Crystal & Symmetry & System & Functional & Result \\
\hline
Al$_4$PAsSb$_2$ & P3m1 & (11$\bar{2}$0) face, 6.2-Å-thick slab & HISS & ionization energy 5.77 eV \\
La$_4$Zr$_3$O$_{12}$ & R$\bar{3}$ & point defect N$_{O}$ (4-fold site), 1 out of 24 & PBEsol & net spin moment of the cell 1 μB; largest spin moment on one atom 0.627 μB \\